Computed values

## Ca2Cd6SiGe (P4mm), In substituting for Cd (next to 6 Cd, 1 Ge and 1 Si), 16.7% In
PBEsol results
lattice parameter a: 6.141 Å
lattice parameter c: 6.082 Å
mean distance between the dopant and its 8 nearest neighbours: 2.959 Å
volume change per atom: 0.827 %

## (100)-oriented alpha-lead(IV) oxide surface, 5.1 Å thick film
PBE results
CBM depth below vacuum: 7.07 eV